| formula | system | method | remark | result |
|---|---|---|---|---|
| Pt(111) slab, initially bare, with Cl surface coverage of 3.7 atoms per square nanometre | reaction 1/2 Cl2(g) → Cl(surface), 0.80 nm² cell | RPBE//r²SCAN+rVV10 | r2SCAN+rVV10 missed its lab check; r2SCAN+rVV10's magnetism here may be an artefact | mean ΔE_rxn from zero up to this coverage -0.91 eV; coverage-averaged reaction energy, 1.2 nm⁻² → this coverage -0.93 eV |
| initially bare Al(111), after adsorbing 14.5 Br per nm² | reaction Br(g) → Br(surface), 0.83 nm² cell | rev-vdW-DF2//r²SCAN+rVV10 | r2SCAN+rVV10 missed its lab check; a rebuilt layer, which a real surface needn't reach | mean ΔE_rxn from zero up to this coverage -2.94 eV |
| Ru(10-10) slab, initially bare, with O surface coverage of 6.5 atoms per square nanometre | reaction O(g) → O(surface), 0.92 nm² cell | r²SCAN+rVV10 | this method missed its lab check; r2SCAN+rVV10's magnetism here may be an artefact | mean ΔE_rxn from zero up to this coverage -5.69 eV |
| initially bare GaAs(110), after adsorbing 2.2 HF per nm² | reaction HF(g) → HF(surface, split or whole), 1.35 nm² cell | rev-vdW-DF2//r²SCAN+rVV10 | r2SCAN+rVV10 missed its lab check on metals | mean ΔE_rxn from zero up to this coverage -0.83 eV; coverage-averaged reaction energy, 0.7 nm⁻² → this coverage -0.87 eV |
| initially clean m-HfO2(-111) after O → 2 Cl exchange at 1.5 O sites per nm² | reaction O(surface) + Cl2(g) → 2 Cl(surface) + 1/2 O2(g), 1.31 nm² cell | HSE06//r²SCAN+rVV10 | not checked against measurements | mean ΔE_rxn from zero up to this coverage -1.28 eV |
| hydroxylated β-Ga2O3(010) surface (5.8 terminal OH nm⁻², 5.8 bridging OH nm⁻²) after substitution of F for 8.7 OH nm⁻² | reaction OH(surface) + HF(g) → F(surface) + H2O(g), 1.37 nm² cell | r²SCAN+rVV10 | not checked against measurements; a rebuilt layer, which a real surface needn't reach | mean ΔE_rxn from zero up to this coverage -0.27 eV; coverage-averaged reaction energy, 5.8 nm⁻² → this coverage -0.21 eV |
| initially bare wurtzite-structure ZnO(10-10) in which each of 0.7 O per nm² has been replaced by 2 Cl | reaction O(surface) + Cl2(g) → 2 Cl(surface) + 1/2 O2(g), 1.34 nm² cell | rev-vdW-DF2//r²SCAN+rVV10 | not checked against measurements | mean ΔE_rxn from zero up to this coverage -1.55 eV |
| Si(110):H with one H on every top-layer Si atom, after uptake of 4.8 HCl per nm² | reaction HCl(g) → HCl(surface, split or whole), 1.25 nm² cell | r²SCAN+rVV10 | this method missed its lab check on metals; a rebuilt layer, which a real surface needn't reach | mean ΔE_rxn from zero up to this coverage -0.71 eV; coverage-averaged reaction energy, 3.2 nm⁻² → this coverage -0.86 eV |
| H-covered TiN(100) at a coverage of 22.4 H atoms/nm², starting from the clean surface | reaction H(g) → H(surface), 0.71 nm² cell | r²SCAN+rVV10 | not checked against measurements; a rebuilt layer, which a real surface needn't reach | mean ΔE_rxn from zero up to this coverage -2.30 eV |
| initially bare Cu(100), after adsorbing 11.8 Br per nm² | reaction HBr(g) → Br(surface) + 1/2 H2(g), 1.01 nm² cell | RPBE//r²SCAN+rVV10 | r2SCAN+rVV10 missed its lab check; a rebuilt layer, which a real surface needn't reach | mean ΔE_rxn from zero up to this coverage -0.48 eV |
| initially clean m-ZrO2(-111) after O → 2 F exchange at 6.8 O sites per nm² | reaction O(surface) + F2(g) → 2 F(surface) + 1/2 O2(g), 1.33 nm² cell | rev-vdW-DF2//r²SCAN+rVV10 | not checked against measurements | mean ΔE_rxn from zero up to this coverage -4.66 eV |
| rearranged form of amorphous Si3N4 with NH2 and NH, after replacing 3.4 NH2 per nm² by Br | reaction NH2(surface) + HBr(g) → Br(surface) + NH3(g), 1.16 nm² cell | HSE06//r²SCAN+rVV10 | not checked against measurements; a rebuilt layer, which a real surface needn't reach; its edge-sharing tetrahedra may be unusually reactive; one patch of a glass that a learned potential made | mean ΔE_rxn from zero up to this coverage -0.27 eV; coverage-averaged reaction energy, 2.6 nm⁻² → this coverage -0.12 eV |
| initially bare Si0.5Ge0.5(100), with buckled dimers (p(2×2)), after adsorbing 6.5 HF per nm² | reaction HF(g) → HF(surface, split or whole), 1.23 nm² cell | rev-vdW-DF2//r²SCAN+rVV10 | r2SCAN+rVV10 missed its lab check on metals; a rebuilt layer, which a real surface needn't reach; one random arrangement of the alloy | mean ΔE_rxn from zero up to this coverage -1.85 eV; coverage-averaged reaction energy, 4.9 nm⁻² → this coverage -1.20 eV |
| monolayer MoS2, after replacing 5.7 S per nm² by O | reaction S(surface) + H2O(g) → O(surface) + H2S(g), 1.40 nm² cell | RPBE//r²SCAN+rVV10 | not checked against measurements | mean ΔE_rxn from zero up to this coverage 1.02 eV; coverage-averaged reaction energy, 2.9 nm⁻² → this coverage 1.09 eV |
| Ni(111) slab, initially bare, with S surface coverage of 9.6 atoms per square nanometre | reaction 1/2 S2(g) → S(surface), 0.62 nm² cell | rev-vdW-DF2//r²SCAN+rVV10 | r2SCAN+rVV10 missed its lab check; a rebuilt layer, which a real surface needn't reach; its electronic state is in doubt | mean ΔE_rxn from zero up to this coverage -2.25 eV; coverage-averaged reaction energy, 6.4 nm⁻² → this coverage -1.43 eV |
| F-covered RuAl(110) at a coverage of 4.0 F atoms/nm², starting from the clean surface | reaction 1/2 F2(g) → F(surface), 1.00 nm² cell | RPBE//r²SCAN+rVV10 | r2SCAN+rVV10 missed its lab check; a rebuilt layer, which a real surface needn't reach; r2SCAN+rVV10's magnetism here may be an artefact | mean ΔE_rxn from zero up to this coverage -3.43 eV; coverage-averaged reaction energy, 1.0 nm⁻² → this coverage -3.54 eV |
| GaN(0001), with OH on three in four of the top Ga atoms and H2O on the rest, after replacing 1.0 OH per nm² by F | reaction OH(surface) + 1/2 F2(g) → F(surface) + 1/2 O2(g) + 1/2 H2(g), 1.05 nm² cell | r²SCAN+rVV10 | not checked against measurements; the polar slab has an unscreened field; the starting surface has a lower form | mean ΔE_rxn from zero up to this coverage -0.70 eV |
| initially bare Ge(100), with buckled dimers (p(2×2)), after adsorbing 1.6 HBr per nm² | reaction HBr(g) → HBr(surface, split or whole), 1.28 nm² cell | r²SCAN+rVV10 | this method missed its lab check on metals | mean ΔE_rxn from zero up to this coverage -2.16 eV; coverage-averaged reaction energy, 0.8 nm⁻² → this coverage -2.17 eV |
| initially bare (0001) surface of α-Al2O3 after O → 2 F exchange at 2.9 O sites per nm² | reaction O(surface) + F2(g) → 2 F(surface) + 1/2 O2(g), 1.37 nm² cell | rev-vdW-DF2//r²SCAN+rVV10 | not checked against measurements | mean ΔE_rxn from zero up to this coverage -5.74 eV |
| hydroxyl-terminated anatase TiO2(001) (4.7 μ1-OH nm⁻²) after HCl adsorption at 6.2 nm⁻² | reaction HCl(g) → HCl(surface, split or whole), 1.28 nm² cell | HSE06//r²SCAN+rVV10 | not checked against measurements | mean ΔE_rxn from zero up to this coverage -0.58 eV; coverage-averaged reaction energy, 4.7 nm⁻² → this coverage -0.16 eV |
| hydroxylated bixbyite In2O3(111), with 3.4 bridging OH per nm², after replacing 1.1 OH per nm² by F | reaction OH(surface) + HF(g) → F(surface) + H2O(g), 1.78 nm² cell | r²SCAN+rVV10 | not checked against measurements | mean ΔE_rxn from zero up to this coverage -0.41 eV; coverage-averaged reaction energy, 0.6 nm⁻² → this coverage -0.40 eV |
| Mo(100) slab, initially bare, with F surface coverage of 2.5 atoms per square nanometre | reaction F(g) → F(surface), 0.79 nm² cell | rev-vdW-DF2//r²SCAN+rVV10 | r2SCAN+rVV10 missed its lab check; a rebuilt layer, which a real surface needn't reach; r2SCAN+rVV10's magnetism here may be an artefact | mean ΔE_rxn from zero up to this coverage -5.47 eV |
| hydroxylated α-cristobalite SiO2(101) (4.9 single silanols/nm²) after adsorption of 3.7 HF/nm² | reaction HF(g) → HF(surface, split or whole), 1.63 nm² cell | (RPA+rSE)@PBEsol//r²SCAN+rVV10 | not checked against measurements | mean ΔE_rxn from zero up to this coverage -0.90 eV |
| Ir(111) slab, initially bare, with Cl surface coverage of 7.9 atoms per square nanometre | reaction HCl(g) → Cl(surface) + 1/2 H2(g), 0.76 nm² cell | r²SCAN+rVV10 | this method missed its lab check | mean ΔE_rxn from zero up to this coverage -0.91 eV |
| H-covered diamond(100) at 23.7 H atoms/nm², starting from the clean (2×1) symmetric-dimer surface | reaction H(g) → H(surface), 1.01 nm² cell | RPBE//r²SCAN+rVV10 | r2SCAN+rVV10 missed its lab check on metals; a rebuilt layer, which a real surface needn't reach; r2SCAN+rVV10's magnetism here may be an artefact | mean ΔE_rxn from zero up to this coverage -3.44 eV |
| HCl/AlN(10-10) (9.7 molecules nm⁻² adsorbed on the clean surface) | reaction HCl(g) → HCl(surface, split or whole), 0.93 nm² cell | (RPA+rSE)@PBEsol//r²SCAN+rVV10 | not checked against measurements; a rebuilt layer, which a real surface needn't reach | mean ΔE_rxn from zero up to this coverage -2.19 eV |
| fluorine-terminated MgO(111) slab with 13.1 bridging F per nm², modified by substituting 2 F for each of 2.2 O atoms per nm² | reaction O(surface) + 2 HF(g) → 2 F(surface) + H2O(g), 0.92 nm² cell | r²SCAN+rVV10 | not checked against measurements; a rebuilt layer, which a real surface needn't reach | mean ΔE_rxn from zero up to this coverage -0.81 eV; coverage-averaged reaction energy, 1.1 nm⁻² → this coverage -1.51 eV |